Computed values

| Crystal | Space group | Case | Method | Remark | Surface energy per unit area [J/m^2] |
|---|---|---|---|---|---|
| SrMg2InGe | No. 107 | (100) face, 4.5 Å film | r²SCAN | - | 0.83 |
| Pb8Te | No. 139 | (001) face, 5.0 Å film | HSEsol | doubtful: it includes the strain energy of another functional's geometry | 0.26 |
| MnFe8 | No. 139 | (110) face, 17.7 Å film | MEAM (force field) | - | 2.34 |
| In5N2As2Sb | No. 160 | (11-20) face, 4.0 Å film | PET-OMAD-S (machine-learned potential) | - | 0.26 |